First-principles data

amorphous In-Ga-Zn oxide (In:Ga:Zn = 2:2:1), 28 In atoms, defect-free, quenched sample 3 by HSE06 on r2SCAN geometries (remark: such values missed their lab check, which had only other elements; a learned potential made the glass) => mean size of the quadrupole coupling C_Q of ¹¹⁵In (over all) 211 MHz, mean size of the quadrupole coupling C_Q of ¹¹⁵In (over the 6 bonded to 5 O) 240 MHz, mean size of the quadrupole coupling C_Q of ¹¹⁵In (over the 21 bonded to 6 O) 196 MHz
amorphous In-Ga-Zn oxide (In:Ga:Zn = 1:4:1), 12 In atoms, defect-free, quenched sample 2 by r2SCAN with semicore states (remark: such values missed their lab check, which had only other elements; a learned potential made the glass) => mean size of the quadrupole coupling C_Q of ¹¹⁵In (over all) 227 MHz, mean size of the quadrupole coupling C_Q of ¹¹⁵In (over the 7 bonded to 5 O) 253 MHz, mean size of the quadrupole coupling C_Q of ¹¹⁵In (over the 4 bonded to 6 O) 182 MHz
low-density amorphous InGaZnO4 (5.24 g/cm³), 24 In atoms, defect-free, quenched sample 8 by r²SCAN (remark: such values missed their lab check, which had only other elements; a learned potential made the glass) => mean size of the quadrupole coupling C_Q of ¹¹⁵In (over all) 216 MHz, mean size of the quadrupole coupling C_Q of ¹¹⁵In (over the 15 bonded to 5 O) 218 MHz, mean size of the quadrupole coupling C_Q of ¹¹⁵In (over the 7 bonded to 6 O) 208 MHz
amorphous indium gallium zinc oxide with an atomic ratio of In:Ga:Zn = 2:3:1, 24 In atoms, defect-free, quenched sample 1 by LAK on r2SCAN geometries (remark: such values missed their lab check, which had only other elements; a learned potential made the glass) => mean size of the quadrupole coupling C_Q of ¹¹⁵In (over all) 199 MHz, mean size of the quadrupole coupling C_Q of ¹¹⁵In (over the 11 bonded to 5 O) 195 MHz, mean size of the quadrupole coupling C_Q of ¹¹⁵In (over the 12 bonded to 6 O) 203 MHz
amorphous indium gallium zinc oxide with an atomic ratio of In:Ga:Zn = 5:1:3, 40 In atoms, defect-free, quenched sample 2 by LAK on r2SCAN geometries (remark: such values missed their lab check, which had only other elements; a learned potential made the glass) => mean size of the quadrupole coupling C_Q of ¹¹⁵In (over all) 194 MHz, mean size of the quadrupole coupling C_Q of ¹¹⁵In (over the 16 bonded to 5 O) 214 MHz, mean size of the quadrupole coupling C_Q of ¹¹⁵In (over the 23 bonded to 6 O) 178 MHz
amorphous indium gallium zinc oxide with an atomic ratio of In:Ga:Zn = 3:1:2, 36 In atoms, defect-free, quenched sample 7 by HSE06 on r2SCAN geometries (remark: such values missed their lab check, which had only other elements; a learned potential made the glass) => mean size of the quadrupole coupling C_Q of ¹¹⁵In (over all) 228 MHz, mean size of the quadrupole coupling C_Q of ¹¹⁵In (over the 13 bonded to 5 O) 233 MHz, mean size of the quadrupole coupling C_Q of ¹¹⁵In (over the 22 bonded to 6 O) 223 MHz
a-InGaO (In:Ga = 2:1), 48 In atoms, defect-free, quenched sample 2 by r²SCAN (remark: such values missed their lab check, which had only other elements; a learned potential made the glass) => mean size of the quadrupole coupling C_Q of ¹¹⁵In (over all) 207 MHz, mean size of the quadrupole coupling C_Q of ¹¹⁵In (over the 3 bonded to 4 O) 213 MHz, mean size of the quadrupole coupling C_Q of ¹¹⁵In (over the 11 bonded to 5 O) 231 MHz, mean size of the quadrupole coupling C_Q of ¹¹⁵In (over the 30 bonded to 6 O) 195 MHz, mean size of the quadrupole coupling C_Q of ¹¹⁵In (over the 4 bonded to 7 O) 231 MHz
amorphous In2O3, defect-free by HSE06 on r2SCAN geometries (remark: such values missed their lab check, which had only other elements; a learned potential made the glass) => mean size of the quadrupole coupling C_Q of ¹¹⁵In (mean over 4 quenched samples) 207 MHz, mean size of the quadrupole coupling C_Q of ¹¹⁵In (lowest of 4 quenched samples) 200 MHz, mean size of the quadrupole coupling C_Q of ¹¹⁵In (highest of 4 quenched samples) 210 MHz, scatter (1σ) of the mean size of the quadrupole coupling C_Q of ¹¹⁵In (over 4 quenched samples) 4 MHz
amorphous indium gallium zinc oxide with an atomic ratio of In:Ga:Zn = 4:1:1, 48 In atoms, defect-free, quenched sample 2 by HSE06 on r2SCAN geometries (remark: such values missed their lab check, which had only other elements; a learned potential made the glass) => mean size of the quadrupole coupling C_Q of ¹¹⁵In (over all) 205 MHz, mean size of the quadrupole coupling C_Q of ¹¹⁵In (over the 24 bonded to 5 O) 211 MHz, mean size of the quadrupole coupling C_Q of ¹¹⁵In (over the 23 bonded to 6 O) 202 MHz
amorphous In-Ga oxide (In:Ga = 3:1), 54 In atoms, defect-free, quenched sample 3 by LAK on r2SCAN geometries (remark: such values missed their lab check, which had only other elements; a learned potential made the glass) => mean size of the quadrupole coupling C_Q of ¹¹⁵In (over all) 213 MHz, mean size of the quadrupole coupling C_Q of ¹¹⁵In (over the 20 bonded to 5 O) 222 MHz, mean size of the quadrupole coupling C_Q of ¹¹⁵In (over the 33 bonded to 6 O) 210 MHz
amorphous In-Ga-Zn oxide (In:Ga:Zn = 4:2:3), 32 In atoms, defect-free, quenched sample 5 by r²SCAN (remark: such values missed their lab check, which had only other elements; a learned potential made the glass) => mean size of the quadrupole coupling C_Q of ¹¹⁵In (over all) 199 MHz, mean size of the quadrupole coupling C_Q of ¹¹⁵In (over the 15 bonded to 5 O) 210 MHz, mean size of the quadrupole coupling C_Q of ¹¹⁵In (over the 16 bonded to 6 O) 180 MHz
a-InZnO (In:Zn = 1:3), 18 In atoms, defect-free, quenched sample 3 by LAK on r2SCAN geometries (remark: such values missed their lab check, which had only other elements; a learned potential made the glass) => mean size of the quadrupole coupling C_Q of ¹¹⁵In (over all) 183 MHz, mean size of the quadrupole coupling C_Q of ¹¹⁵In (over the 10 bonded to 5 O) 178 MHz, mean size of the quadrupole coupling C_Q of ¹¹⁵In (over the 8 bonded to 6 O) 188 MHz
amorphous indium gallium zinc oxide with an atomic ratio of In:Ga:Zn = 2:1:2, 28 In atoms, defect-free, quenched sample 2 by r2SCAN with semicore states (remark: such values missed their lab check, which had only other elements; a learned potential made the glass) => mean size of the quadrupole coupling C_Q of ¹¹⁵In (over all) 223 MHz, mean size of the quadrupole coupling C_Q of ¹¹⁵In (over the 9 bonded to 5 O) 214 MHz, mean size of the quadrupole coupling C_Q of ¹¹⁵In (over the 17 bonded to 6 O) 219 MHz